Relaxed structures from a DFT study of a Ga vacancy near the interface of pseudomorphic Al0.25Ga0.75N on GaN(0001)

They can include metastable forms and reference structures, such as a clean host or a free molecule. Learned potentials proposed many of the starting structures, and made any amorphous part.

A periodic cell (Al20Ga139N160, charge +3), relaxed in r2SCAN:
319
Lattice="12.7344 0 0 0 11.0283 0 0 0 25.7721" pbc="T T T"
N 0 7.335 0.646
N 3.175 1.829 0.665
N 6.356 1.829 0.712
N 9.541 1.826 0.673
N 12.726 1.833 0.706
N 1.582 4.582 0.679
N 4.765 4.582 0.709
N 7.946 4.585 0.718
N 11.138 4.581 0.706
N 3.166 7.336 0.69
N 6.355 7.341 0.668
N 9.542 7.344 0.718
N 1.585 10.097 0.715
N 4.762 10.095 0.711
N 7.951 10.097 0.714
N 11.134 10.095 0.719
Ga 3.171 3.66 1.349
Ga 1.577 6.421 1.347
Ga 4.769 6.428 1.349
Ga 11.142 6.426 1.346
Ga 1.586 0.912 1.353
Ga 4.763 0.91 1.354
Ga 7.954 0.911 1.355
Ga 11.128 0.912 1.354
Ga 6.359 3.663 1.367
Ga 9.541 3.658 1.353
Ga 12.727 3.666 1.359
Ga 7.943 6.427 1.357
Ga 3.174 9.175 1.36
Ga 6.359 9.174 1.354
Ga 9.54 9.181 1.369
Ga 12.727 9.168 1.351
N 1.588 0.913 3.295
N 4.767 0.913 3.296
N 7.955 0.914 3.298
N 11.138 0.914 3.297
N 3.176 3.669 3.291
N 6.361 3.67 3.305
N 9.547 3.669 3.297
N 12.732 3.671 3.298
N 1.585 6.424 3.289
N 4.769 6.428 3.292
N 7.952 6.428 3.299
N 11.142 6.428 3.291
N 3.178 9.179 3.3
N 6.362 9.182 3.297
N 9.546 9.184 3.307
N 12.73 9.178 3.294
Ga 3.179 1.832 3.943
Ga 6.362 1.83 3.942
Ga 9.547 1.832 3.945
Ga 12.73 1.832 3.942
Ga 1.588 4.589 3.943
Ga 4.769 4.59 3.941
Ga 7.956 4.589 3.942
Ga 11.139 4.59 3.941
Ga 3.178 7.343 3.942
Ga 6.362 7.346 3.945
Ga 9.548 7.345 3.942
Ga 12.731 7.344 3.945
Ga 1.587 10.101 3.94
Ga 4.77 10.102 3.941
Ga 7.954 10.104 3.943
Ga 11.141 10.103 3.942
N 0 1.837 5.891
N 3.183 1.837 5.891
N 6.367 1.835 5.891
N 9.552 1.836 5.892
N 1.592 4.594 5.893
N 4.774 4.593 5.891
N 7.96 4.593 5.891
N 11.144 4.594 5.891
N 0.001 7.349 5.894
N 3.182 7.349 5.892
N 6.366 7.349 5.893
N 9.553 7.349 5.892
N 1.591 10.106 5.891
N 4.774 10.106 5.891
N 7.959 10.107 5.892
N 11.145 10.107 5.892
Ga 1.591 0.917 6.526
Ga 4.776 0.917 6.526
Ga 7.96 0.917 6.528
Ga 11.143 0.917 6.528
Ga 0 3.675 6.53
Ga 3.183 3.675 6.529
Ga 6.368 3.674 6.526
Ga 9.552 3.674 6.527
Ga 1.592 6.431 6.532
Ga 4.774 6.431 6.528
Ga 7.96 6.431 6.527
Ga 11.143 6.431 6.53
Ga 0 9.188 6.531
Ga 3.183 9.188 6.529
Ga 6.367 9.189 6.526
Ga 9.552 9.188 6.528
N 1.595 0.921 8.482
N 4.78 0.922 8.48
N 7.965 0.922 8.483
N 11.147 0.922 8.484
N 0.005 3.679 8.49
N 3.186 3.679 8.486
N 6.373 3.678 8.483
N 9.557 3.678 8.483
N 1.595 6.435 8.491
N 4.778 6.437 8.485
N 7.965 6.435 8.482
N 11.149 6.436 8.488
N 0.004 9.191 8.489
N 3.186 9.191 8.489
N 6.372 9.194 8.481
N 9.556 9.193 8.486
Ga 0.004 1.838 9.113
Ga 3.188 1.838 9.109
Ga 6.373 1.839 9.11
Ga 9.557 1.841 9.114
Ga 1.597 4.598 9.118
Ga 4.782 4.597 9.108
Ga 7.967 4.598 9.112
Ga 11.145 4.598 9.114
Ga 0.004 7.355 9.118
Ga 3.188 7.354 9.116
Ga 6.374 7.356 9.106
Ga 9.556 7.355 9.113
Ga 1.594 10.115 9.113
Ga 4.783 10.113 9.109
Ga 7.963 10.114 9.112
Ga 11.147 10.115 9.115
N 0.008 1.843 11.077
N 3.191 1.84 11.069
N 6.378 1.841 11.071
N 9.562 1.846 11.076
N 1.603 4.604 11.091
N 4.786 4.601 11.07
N 7.974 4.602 11.075
N 11.149 4.602 11.079
N 0.009 7.358 11.09
N 3.19 7.356 11.09
N 6.379 7.36 11.065
N 9.561 7.358 11.077
N 1.596 10.122 11.079
N 4.788 10.117 11.071
N 7.966 10.118 11.074
N 11.152 10.123 11.08
Ga 1.599 0.933 11.707
Ga 4.786 0.927 11.697
Ga 7.97 0.927 11.701
Ga 11.152 0.932 11.71
Ga 0.003 3.679 11.687
Ga 3.202 3.675 11.689
Ga 6.381 3.68 11.685
Ga 9.561 3.681 11.707
Ga 1.599 6.44 11.704
Ga 4.796 6.436 11.685
Ga 7.967 6.439 11.696
Ga 11.145 6.436 11.7
Ga 0.006 9.205 11.697
Ga 3.194 9.208 11.679
Ga 6.378 9.197 11.696
Ga 9.558 9.2 11.69
N 6.386 3.683 13.64
N 3.195 9.217 13.644
N 9.564 9.204 13.65
N 4.76 0.947 13.666
N 8.005 0.949 13.671
N 1.626 0.955 13.684
N 11.132 0.957 13.69
N 3.209 3.64 13.66
N 0.007 3.683 13.653
N 9.573 3.654 13.684
N 1.574 6.46 13.732
N 4.831 6.457 13.66
N 7.942 6.459 13.667
N 11.177 6.453 13.682
N 0.007 9.176 13.676
N 6.38 9.165 13.667
Ga 1.617 4.553 14.228
Ga 3.24 7.387 14.208
Al 12.713 7.383 14.223
Al 3.202 1.841 14.265
Ga 6.382 1.848 14.27
Al 9.561 1.85 14.267
Ga 0.012 1.859 14.305
Ga 4.798 4.597 14.266
Ga 7.973 4.603 14.267
Ga 11.16 4.599 14.291
Al 6.389 7.365 14.251
Ga 9.553 7.368 14.265
Ga 1.601 10.131 14.27
Ga 4.798 10.128 14.268
Ga 7.969 10.124 14.269
Ga 11.146 10.132 14.274
N 3.195 1.843 16.157
N 6.38 1.882 16.237
N 9.566 1.851 16.171
N 1.604 4.579 16.241
N 4.833 4.589 16.222
N 7.952 4.587 16.236
N 3.219 7.409 16.237
N 6.384 7.365 16.155
N 9.563 7.407 16.238
N 12.73 7.376 16.175
N 1.629 10.109 16.247
N 4.756 10.098 16.239
N 7.999 10.104 16.238
N 0.024 1.938 16.31
N 11.217 4.587 16.291
N 11.126 10.12 16.251
Ga 1.619 6.44 16.383
Ga 1.621 0.948 16.841
Ga 4.782 0.936 16.828
Ga 7.973 0.933 16.831
Ga 11.152 0.958 16.839
Al 6.387 3.681 16.826
Ga 9.563 3.675 16.826
Ga 4.82 6.426 16.8
Ga 7.965 6.442 16.813
Ga 11.134 6.446 16.818
Ga 0.009 9.223 16.818
Al 3.194 9.217 16.809
Ga 6.381 9.194 16.823
Al 9.557 9.213 16.823
Al 0.066 3.743 16.89
Ga 3.235 3.665 16.893
N 6.4 3.68 18.723
N 3.169 9.189 18.718
N 9.557 9.212 18.727
N 1.632 0.94 18.811
N 4.757 0.915 18.795
N 8.002 0.944 18.797
N 11.138 0.995 18.809
N 3.287 3.574 18.767
N 9.565 3.639 18.795
N 4.847 6.435 18.774
N 7.934 6.443 18.782
N 11.128 6.459 18.791
N 6.376 9.139 18.794
N 0 9.173 18.79
N 0.125 3.822 18.939
Al 9.546 1.846 19.411
Al 3.204 1.861 19.372
Ga 6.371 1.851 19.388
Ga 4.756 4.544 19.366
Ga 7.948 4.589 19.398
Al 6.413 7.346 19.395
Ga 9.481 7.393 19.405
Ga 1.598 10.122 19.421
Ga 4.815 10.133 19.397
Ga 7.959 10.124 19.402
Ga 11.105 10.173 19.405
Ga 0.042 1.828 19.464
Ga 11.043 4.64 19.46
Ga 3.504 7.511 19.479
Al 12.399 7.533 19.51
N 0.977 4.734 19.624
N 1.1 4.637 20.896
N 3.167 1.802 21.282
N 9.532 1.828 21.297
N 4.816 4.572 21.345
N 6.348 7.337 21.281
N 3.164 7.36 21.327
N 12.686 7.37 21.293
N 4.726 10.055 21.35
N 12.707 1.819 21.39
N 6.351 1.864 21.355
N 7.908 4.577 21.354
N 11.085 4.577 21.38
N 9.527 7.39 21.356
N 1.612 10.078 21.365
N 7.975 10.08 21.357
N 11.089 10.077 21.355
Ga 1.541 6.46 21.888
Ga 1.587 0.903 22.003
Ga 4.788 0.871 21.976
Ga 7.947 0.906 21.98
Ga 11.089 0.892 22
Ga 3.431 3.499 22.029
Ga 9.483 3.642 22.002
Al 12.571 3.583 21.961
Al 6.389 3.657 21.972
Ga 4.799 6.408 21.997
Ga 7.934 6.427 21.987
Ga 11.085 6.425 22.017
Al 3.164 9.197 21.99
Ga 6.364 9.165 21.98
Al 9.525 9.185 21.983
Ga 12.714 9.219 22.008
N 12.722 3.666 23.815
N 1.539 6.412 23.825
N 1.614 0.92 23.933
N 4.726 0.921 23.918
N 7.979 0.927 23.924
N 11.091 0.924 23.935
N 3.167 3.62 23.896
N 9.531 3.62 23.936
N 6.351 3.663 23.856
N 4.797 6.441 23.921
N 7.91 6.442 23.926
N 11.157 6.442 23.933
N 6.354 9.137 23.922
N 12.722 9.136 23.93
N 3.167 9.167 23.858
N 9.538 9.18 23.863
Ga 6.357 1.828 24.547
Ga 12.719 1.824 24.544
Ga 1.563 4.575 24.518
Ga 11.125 4.579 24.547
Ga 3.166 7.334 24.527
Al 12.72 7.334 24.534
Ga 4.762 10.086 24.549
Ga 7.949 10.097 24.549
Al 3.17 1.801 24.562
Al 9.531 1.822 24.563
Ga 4.786 4.59 24.558
Ga 7.939 4.584 24.556
Al 6.359 7.346 24.557
Ga 9.528 7.354 24.558
Ga 1.584 10.088 24.558
Ga 11.118 10.092 24.56

A periodic cell (Al20Ga139N160, charge +3), relaxed in r2SCAN:
319
Lattice="12.7344 0 0 0 11.0283 0 0 0 25.7721" pbc="T T T"
N -0.001 1.836 0.719
N 3.183 1.832 0.674
N 6.366 1.836 0.717
N 9.55 1.834 0.674
N 1.588 4.59 0.702
N 4.777 4.59 0.719
N 7.957 4.59 0.718
N 11.143 4.591 0.717
N 3.181 7.349 0.718
N 6.365 7.349 0.676
N 12.733 7.348 0.67
N 9.549 7.351 0.719
N 1.591 10.103 0.721
N 4.772 10.104 0.72
N 7.959 10.105 0.718
N 11.14 10.104 0.721
Ga 1.597 0.918 1.347
Ga 4.771 0.918 1.346
Ga 7.963 0.918 1.346
Ga 11.135 0.918 1.347
Ga 3.18 3.667 1.34
Ga 9.55 3.666 1.346
Ga 1.585 6.428 1.341
Ga 4.78 6.431 1.345
Ga 7.952 6.432 1.347
Ga 11.146 6.433 1.345
Ga 6.367 9.181 1.348
Ga 12.733 9.179 1.349
Ga 0.002 3.674 1.353
Ga 6.368 3.671 1.358
Ga 3.183 9.185 1.358
Ga 9.548 9.187 1.359
N 1.592 0.917 3.298
N 4.773 0.917 3.298
N 7.961 0.917 3.298
N 11.14 0.917 3.298
N 0 3.674 3.302
N 3.182 3.671 3.294
N 6.367 3.673 3.305
N 9.551 3.671 3.297
N 1.588 6.43 3.294
N 4.776 6.431 3.297
N 7.957 6.431 3.298
N 11.143 6.431 3.297
N 3.182 9.187 3.304
N 6.367 9.185 3.299
N 9.55 9.188 3.306
N 12.733 9.184 3.299
Ga 3.182 1.836 3.938
Ga 6.365 1.834 3.936
Ga 9.549 1.836 3.94
Ga 12.732 1.835 3.936
Ga 1.591 4.593 3.936
Ga 4.772 4.592 3.934
Ga 7.958 4.593 3.936
Ga 11.14 4.593 3.936
Ga 3.18 7.348 3.935
Ga 6.365 7.35 3.939
Ga 9.548 7.349 3.937
Ga 12.733 7.349 3.94
Ga 1.589 10.107 3.936
Ga 4.774 10.107 3.936
Ga 7.956 10.108 3.938
Ga 11.141 10.107 3.938
N 0.002 1.835 5.888
N 3.186 1.835 5.889
N 6.37 1.834 5.888
N 9.554 1.835 5.89
N 1.594 4.592 5.888
N 4.777 4.592 5.887
N 7.963 4.593 5.888
N 11.145 4.593 5.888
N 0.002 7.349 5.891
N 3.185 7.349 5.887
N 6.37 7.35 5.889
N 9.553 7.35 5.889
N 1.593 10.106 5.888
N 4.778 10.106 5.888
N 7.961 10.107 5.889
N 11.145 10.107 5.889
Ga 1.595 0.915 6.525
Ga 4.78 0.915 6.525
Ga 7.963 0.916 6.527
Ga 11.147 0.916 6.527
Ga 0.004 3.673 6.527
Ga 3.188 3.673 6.525
Ga 6.372 3.672 6.523
Ga 9.555 3.673 6.526
Ga 1.596 6.43 6.526
Ga 4.779 6.431 6.523
Ga 7.963 6.43 6.526
Ga 11.146 6.43 6.526
Ga 0.004 9.188 6.527
Ga 3.187 9.188 6.526
Ga 6.371 9.188 6.526
Ga 9.555 9.188 6.528
N 1.593 0.915 8.477
N 4.781 0.915 8.476
N 7.963 0.918 8.479
N 11.145 0.917 8.48
N 0.003 3.673 8.482
N 3.188 3.673 8.478
N 6.373 3.673 8.476
N 9.555 3.673 8.479
N 1.594 6.431 8.479
N 4.778 6.433 8.474
N 7.962 6.431 8.478
N 11.143 6.432 8.478
N 0.002 9.19 8.48
N 3.185 9.189 8.48
N 6.37 9.189 8.478
N 9.554 9.19 8.482
Ga 0.002 1.833 9.114
Ga 3.186 1.831 9.105
Ga 6.369 1.835 9.113
Ga 9.553 1.837 9.115
Ga 1.595 4.594 9.112
Ga 4.781 4.596 9.105
Ga 7.963 4.594 9.113
Ga 11.142 4.595 9.113
Ga -0.001 7.352 9.109
Ga 3.187 7.351 9.11
Ga 6.369 7.351 9.111
Ga 9.55 7.351 9.114
Ga 1.592 10.108 9.117
Ga 4.778 10.107 9.114
Ga 7.959 10.11 9.116
Ga 11.145 10.11 9.117
N 0.005 1.831 11.072
N 3.189 1.825 11.056
N 6.373 1.834 11.068
N 9.558 1.837 11.071
N 1.601 4.594 11.071
N 4.787 4.598 11.058
N 7.969 4.595 11.068
N 11.143 4.597 11.07
N 0 7.354 11.063
N 3.189 7.351 11.067
N 6.37 7.351 11.063
N 9.551 7.352 11.07
N 1.593 10.108 11.076
N 4.781 10.106 11.07
N 7.959 10.112 11.071
N 11.149 10.113 11.075
Ga 1.599 0.918 11.703
Ga 4.783 0.915 11.701
Ga 7.966 0.92 11.706
Ga 11.147 0.92 11.71
Ga 0.001 3.672 11.679
Ga 3.206 3.663 11.672
Ga 6.377 3.674 11.689
Ga 9.555 3.673 11.704
Ga 1.594 6.44 11.685
Ga 4.782 6.432 11.697
Ga 7.959 6.432 11.7
Ga 11.143 6.436 11.696
Ga 0.002 9.189 11.704
Ga 3.189 9.189 11.694
Ga 6.372 9.187 11.703
Ga 9.553 9.194 11.692
N 3.222 3.619 13.623
N 0.002 3.676 13.639
N 6.382 3.674 13.639
N 9.552 9.2 13.643
N 1.624 0.937 13.676
N 4.756 0.928 13.665
N 7.998 0.941 13.669
N 11.124 0.941 13.685
N 9.56 3.642 13.672
N 4.806 6.45 13.665
N 7.925 6.449 13.663
N 1.562 6.457 13.654
N 11.166 6.457 13.664
N 0.001 9.154 13.674
N 3.186 9.188 13.652
N 6.371 9.154 13.666
Ga 1.639 4.578 14.168
Al 12.727 7.351 14.247
Ga 0.009 1.843 14.275
Al 3.199 1.83 14.254
Ga 6.374 1.838 14.276
Al 9.556 1.841 14.269
Ga 4.791 4.589 14.263
Ga 7.965 4.596 14.276
Ga 11.143 4.606 14.255
Ga 3.188 7.35 14.257
Al 6.368 7.354 14.259
Ga 9.537 7.363 14.261
Ga 1.593 10.107 14.276
Ga 4.783 10.107 14.277
Ga 7.957 10.116 14.275
Ga 11.143 10.109 14.279
N 1.652 4.541 16.094
N 3.194 1.819 16.151
N 9.564 1.843 16.173
N 6.37 1.874 16.239
N 4.83 4.577 16.221
N 7.947 4.577 16.241
N 11.191 4.602 16.247
N 12.721 7.335 16.167
N 6.358 7.356 16.159
N 9.521 7.413 16.22
N 1.618 10.086 16.248
N 4.739 10.079 16.243
N 7.98 10.105 16.236
N 0.018 1.918 16.295
N 3.166 7.366 16.263
N 11.12 10.097 16.251
Al 0.085 3.757 16.666
Ga 1.586 6.353 16.675
Ga 1.618 0.922 16.824
Ga 4.777 0.917 16.836
Ga 7.965 0.931 16.84
Ga 11.146 0.933 16.825
Ga 3.219 3.653 16.843
Al 6.38 3.674 16.836
Ga 9.567 3.672 16.834
Ga 4.789 6.42 16.814
Ga 7.941 6.438 16.827
Ga 11.087 6.471 16.826
Ga 0.002 9.172 16.829
Al 3.18 9.18 16.817
Ga 6.367 9.184 16.836
Al 9.534 9.21 16.826
N 0.172 4.701 18.462
N 0.757 5.807 18.511
N 3.317 3.549 18.74
N 6.393 3.68 18.731
N 3.181 9.167 18.725
N 9.512 9.227 18.723
N 1.641 0.898 18.799
N 4.751 0.92 18.798
N 11.121 0.932 18.799
N 8.001 0.962 18.801
N 9.604 3.645 18.799
N 4.824 6.43 18.786
N 7.891 6.442 18.788
N 10.981 6.545 18.795
N 0.005 9.092 18.801
N 6.365 9.146 18.804
Al 3.196 1.842 19.42
Ga 6.369 1.856 19.406
Al 9.555 1.851 19.421
Ga 4.764 4.557 19.418
Ga 7.955 4.593 19.412
Al 6.39 7.348 19.41
Al 12.525 7.334 19.447
Ga 9.428 7.42 19.431
Ga 1.602 10.035 19.431
Ga 4.806 10.136 19.422
Ga 7.943 10.142 19.415
Ga 11.103 10.057 19.412
Ga 0.023 1.49 19.539
Ga 11.056 4.734 19.455
Ga 3.497 7.5 19.531
N 3.188 1.822 21.303
N 9.551 1.836 21.301
N 6.352 7.346 21.296
N 12.721 7.34 21.289
N 6.365 1.872 21.363
N 12.73 1.86 21.374
N 4.816 4.569 21.368
N 7.931 4.574 21.364
N 11.171 4.582 21.364
N 3.178 7.387 21.373
N 9.525 7.399 21.381
N 1.616 10.082 21.372
N 4.733 10.079 21.368
N 7.981 10.093 21.368
N 11.104 10.082 21.361
N 1.567 4.558 21.512
Ga 1.632 0.916 22.012
Ga 4.775 0.921 21.985
Ga 7.955 0.923 21.983
Ga 11.1 0.908 22.008
Al 0.002 3.681 21.966
Ga 3.179 3.666 21.957
Al 6.37 3.668 21.978
Ga 9.541 3.662 21.989
Ga 1.569 6.398 21.957
Ga 4.799 6.402 22.008
Ga 7.939 6.43 21.994
Ga 11.122 6.443 22.005
Al 3.177 9.205 22.008
Ga 6.364 9.177 21.987
Al 9.532 9.194 21.992
Ga 12.726 9.175 21.991
N 1.624 0.932 23.942
N 4.742 0.93 23.933
N 7.992 0.937 23.932
N 11.104 0.932 23.939
N 3.192 3.625 23.937
N 9.548 3.633 23.932
N 6.369 3.672 23.867
N 12.718 3.663 23.865
N 4.805 6.448 23.94
N 7.917 6.449 23.938
N 1.553 6.459 23.923
N 11.169 6.452 23.937
N 6.364 9.145 23.933
N 12.728 9.145 23.931
N 3.179 9.186 23.878
N 9.546 9.191 23.874
Ga 6.366 1.84 24.542
Ga 12.73 1.838 24.548
Ga 1.588 4.584 24.515
Ga 4.78 4.58 24.544
Ga 7.95 4.588 24.545
Ga 11.14 4.588 24.545
Ga 3.177 7.35 24.546
Ga 9.539 7.357 24.547
Ga 4.773 10.103 24.547
Ga 7.957 10.107 24.545
Al 3.189 1.833 24.553
Al 9.544 1.836 24.554
Al 12.73 7.349 24.55
Al 6.364 7.35 24.557
Ga 1.589 10.098 24.552
Ga 11.132 10.099 24.551

A periodic cell (Al20Ga139N160, charge +4, net moment 1 μB), relaxed in r2SCAN:
319
Lattice="12.7344 0 0 0 11.0283 0 0 0 25.7721" pbc="T T T"
N 0.001 7.335 0.647
N 3.176 1.829 0.667
N 6.357 1.829 0.713
N 9.541 1.826 0.674
N 12.726 1.833 0.706
N 1.583 4.582 0.679
N 4.766 4.582 0.712
N 7.947 4.584 0.718
N 11.139 4.581 0.706
N 3.167 7.336 0.691
N 6.356 7.341 0.669
N 9.542 7.344 0.718
N 1.585 10.096 0.717
N 4.763 10.095 0.712
N 7.951 10.097 0.715
N 11.134 10.095 0.72
Ga 3.172 3.66 1.347
Ga 1.578 6.421 1.345
Ga 4.77 6.428 1.347
Ga 11.143 6.426 1.343
Ga 12.727 9.167 1.347
Ga 1.587 0.912 1.351
Ga 4.764 0.909 1.351
Ga 7.955 0.91 1.352
Ga 11.129 0.912 1.351
Ga 6.36 3.662 1.365
Ga 9.543 3.658 1.35
Ga 12.728 3.666 1.356
Ga 7.944 6.427 1.354
Ga 3.175 9.175 1.357
Ga 6.359 9.174 1.351
Ga 9.541 9.181 1.366
N 1.588 0.913 3.295
N 4.767 0.913 3.296
N 7.955 0.914 3.298
N 11.138 0.914 3.297
N 3.175 3.669 3.291
N 6.36 3.67 3.305
N 9.547 3.669 3.296
N 12.732 3.671 3.297
N 1.584 6.424 3.289
N 4.769 6.428 3.292
N 7.952 6.428 3.299
N 11.142 6.428 3.291
N 3.178 9.18 3.3
N 6.361 9.182 3.297
N 9.546 9.184 3.307
N 12.73 9.178 3.294
Ga 3.177 1.832 3.941
Ga 6.361 1.83 3.941
Ga 9.546 1.832 3.942
Ga 12.729 1.832 3.939
Ga 1.587 4.589 3.942
Ga 4.767 4.59 3.939
Ga 7.955 4.59 3.94
Ga 11.138 4.591 3.938
Ga 3.176 7.343 3.94
Ga 6.36 7.346 3.942
Ga 9.547 7.345 3.939
Ga 12.729 7.344 3.943
Ga 1.585 10.101 3.938
Ga 4.769 10.102 3.939
Ga 7.952 10.104 3.941
Ga 11.139 10.103 3.94
N 0.001 1.837 5.89
N 3.183 1.837 5.89
N 6.368 1.835 5.89
N 9.552 1.836 5.891
N 1.592 4.594 5.891
N 4.774 4.593 5.889
N 7.961 4.592 5.889
N 11.144 4.594 5.89
N 0.002 7.349 5.893
N 3.182 7.349 5.891
N 6.367 7.349 5.891
N 9.553 7.349 5.89
N 1.591 10.106 5.889
N 4.774 10.106 5.889
N 7.96 10.107 5.891
N 11.145 10.107 5.891
Ga 1.593 0.917 6.527
Ga 4.778 0.917 6.527
Ga 7.962 0.917 6.529
Ga 11.146 0.917 6.529
Ga 0.003 3.675 6.532
Ga 3.185 3.674 6.531
Ga 6.37 3.674 6.527
Ga 9.554 3.674 6.529
Ga 1.594 6.431 6.534
Ga 4.776 6.431 6.53
Ga 7.963 6.431 6.528
Ga 11.146 6.431 6.532
Ga 0.002 9.188 6.532
Ga 3.185 9.187 6.53
Ga 6.37 9.189 6.527
Ga 9.554 9.188 6.529
N 1.594 0.921 8.48
N 4.779 0.922 8.479
N 7.965 0.922 8.482
N 11.147 0.922 8.482
N 0.005 3.679 8.488
N 3.186 3.679 8.485
N 6.373 3.679 8.481
N 9.557 3.678 8.482
N 1.595 6.436 8.49
N 4.777 6.437 8.484
N 7.965 6.435 8.48
N 11.148 6.436 8.487
N 0.003 9.191 8.488
N 3.186 9.192 8.487
N 6.372 9.194 8.479
N 9.556 9.193 8.484
Ga 0.003 1.839 9.116
Ga 3.186 1.838 9.112
Ga 6.371 1.839 9.113
Ga 9.555 1.842 9.117
Ga 1.596 4.599 9.121
Ga 4.78 4.597 9.111
Ga 7.965 4.598 9.115
Ga 11.144 4.598 9.117
Ga 0.003 7.355 9.121
Ga 3.186 7.354 9.12
Ga 6.373 7.356 9.109
Ga 9.554 7.355 9.116
Ga 1.593 10.115 9.116
Ga 4.781 10.114 9.112
Ga 7.962 10.114 9.115
Ga 11.145 10.116 9.118
N 0.007 1.843 11.076
N 3.19 1.84 11.069
N 6.377 1.841 11.07
N 9.562 1.846 11.075
N 1.602 4.605 11.091
N 4.786 4.601 11.069
N 7.974 4.602 11.074
N 11.149 4.603 11.078
N 0.008 7.359 11.089
N 3.189 7.357 11.089
N 6.379 7.36 11.064
N 9.56 7.358 11.076
N 1.595 10.123 11.078
N 4.787 10.118 11.07
N 7.966 10.118 11.073
N 11.152 10.123 11.079
Ga 1.598 0.932 11.709
Ga 4.786 0.927 11.7
Ga 7.971 0.927 11.703
Ga 11.152 0.932 11.713
Ga 0.003 3.679 11.69
Ga 3.202 3.675 11.691
Ga 6.382 3.68 11.687
Ga 9.561 3.681 11.709
Ga 1.598 6.441 11.707
Ga 4.796 6.437 11.687
Ga 7.968 6.44 11.698
Ga 11.145 6.436 11.703
Ga 0.006 9.205 11.7
Ga 3.193 9.209 11.682
Ga 6.378 9.197 11.699
Ga 9.558 9.2 11.692
N 6.386 3.684 13.64
N 3.194 9.218 13.644
N 9.563 9.205 13.649
N 4.76 0.947 13.666
N 8.005 0.949 13.67
N 1.625 0.955 13.684
N 11.131 0.957 13.689
N 3.208 3.641 13.661
N 0.006 3.683 13.654
N 9.572 3.654 13.683
N 1.573 6.461 13.731
N 4.83 6.458 13.659
N 7.942 6.46 13.666
N 11.175 6.454 13.681
N 0.006 9.177 13.675
N 6.379 9.166 13.666
Ga 1.615 4.555 14.226
Ga 3.24 7.388 14.209
Al 12.711 7.383 14.225
Al 3.201 1.84 14.263
Ga 6.382 1.848 14.271
Al 9.56 1.85 14.268
Ga 0.011 1.859 14.305
Ga 4.799 4.598 14.262
Ga 7.973 4.604 14.268
Ga 11.158 4.6 14.291
Al 6.389 7.366 14.251
Ga 9.552 7.369 14.266
Ga 1.599 10.131 14.271
Ga 4.797 10.128 14.269
Ga 7.968 10.124 14.27
Ga 11.145 10.132 14.276
N 3.195 1.842 16.157
N 6.379 1.882 16.237
N 9.565 1.851 16.171
N 1.603 4.581 16.244
N 4.833 4.59 16.221
N 7.951 4.587 16.236
N 3.219 7.409 16.237
N 6.384 7.365 16.155
N 9.562 7.408 16.238
N 12.729 7.376 16.175
N 1.629 10.11 16.247
N 4.755 10.098 16.239
N 7.998 10.105 16.238
N 0.023 1.938 16.31
N 11.215 4.588 16.289
N 11.125 10.12 16.25
Ga 1.618 6.444 16.384
Ga 1.618 0.947 16.841
Ga 4.784 0.934 16.826
Ga 7.973 0.933 16.831
Ga 11.15 0.957 16.839
Al 6.388 3.681 16.823
Ga 9.562 3.675 16.825
Ga 4.819 6.429 16.799
Ga 7.965 6.442 16.813
Ga 11.131 6.447 16.818
Ga 0.007 9.223 16.819
Al 3.193 9.218 16.809
Ga 6.381 9.195 16.823
Al 9.556 9.213 16.823
Al 0.06 3.742 16.885
Ga 3.233 3.667 16.865
N 3.332 3.55 18.748
N 6.398 3.679 18.723
N 3.17 9.191 18.718
N 9.556 9.213 18.727
N 1.629 0.939 18.812
N 4.759 0.916 18.794
N 8.002 0.944 18.797
N 11.137 0.994 18.809
N 9.562 3.638 18.793
N 4.845 6.436 18.774
N 7.932 6.443 18.782
N 11.126 6.458 18.79
N 6.375 9.141 18.794
N 12.733 9.173 18.79
N 0.128 3.821 18.935
Al 3.203 1.837 19.382
Ga 6.374 1.849 19.391
Al 9.545 1.845 19.412
Ga 4.777 4.558 19.375
Ga 7.949 4.591 19.4
Al 6.414 7.349 19.396
Ga 9.48 7.394 19.405
Ga 1.595 10.118 19.423
Ga 4.815 10.131 19.398
Ga 7.959 10.124 19.403
Ga 11.103 10.172 19.406
Ga 0.037 1.822 19.468
Ga 11.032 4.643 19.46
Ga 3.504 7.516 19.482
Al 12.395 7.534 19.51
N 0.957 4.738 19.618
N 1.096 4.638 20.885
N 3.167 1.802 21.284
N 9.532 1.827 21.298
N 4.817 4.572 21.346
N 6.348 7.337 21.282
N 3.166 7.36 21.329
N 12.687 7.369 21.293
N 12.707 1.817 21.391
N 6.351 1.864 21.356
N 7.91 4.577 21.354
N 11.088 4.577 21.378
N 9.527 7.389 21.357
N 1.612 10.078 21.366
N 4.727 10.055 21.35
N 7.975 10.08 21.358
N 11.089 10.076 21.355
Ga 1.541 6.468 21.89
Ga 1.585 0.901 22.006
Ga 4.791 0.869 21.979
Ga 7.948 0.905 21.98
Ga 11.087 0.89 22.001
Ga 3.442 3.494 22.039
Ga 9.485 3.641 22.003
Al 12.569 3.581 21.962
Al 6.394 3.656 21.975
Ga 4.8 6.41 22
Ga 7.935 6.427 21.987
Ga 11.085 6.426 22.017
Al 3.164 9.198 21.992
Ga 6.365 9.165 21.981
Al 9.526 9.185 21.983
Ga 12.713 9.219 22.008
N 12.724 3.666 23.815
N 1.539 6.412 23.826
N 1.615 0.92 23.936
N 4.726 0.92 23.92
N 7.979 0.927 23.926
N 11.091 0.924 23.937
N 3.17 3.619 23.901
N 9.533 3.621 23.937
N 6.352 3.663 23.857
N 4.797 6.441 23.923
N 7.91 6.441 23.927
N 11.158 6.442 23.933
N 6.355 9.136 23.923
N 12.722 9.136 23.931
N 3.167 9.167 23.859
N 9.538 9.18 23.864
Ga 6.358 1.827 24.547
Ga 12.72 1.823 24.544
Ga 1.563 4.575 24.517
Ga 11.126 4.58 24.545
Ga 3.166 7.334 24.527
Al 12.72 7.334 24.533
Ga 4.763 10.086 24.549
Ga 7.95 10.097 24.547
Al 3.17 1.8 24.564
Al 9.532 1.822 24.562
Ga 4.788 4.59 24.559
Ga 7.941 4.584 24.555
Al 6.36 7.346 24.556
Ga 9.529 7.354 24.556
Ga 1.584 10.087 24.558
Ga 11.119 10.092 24.559
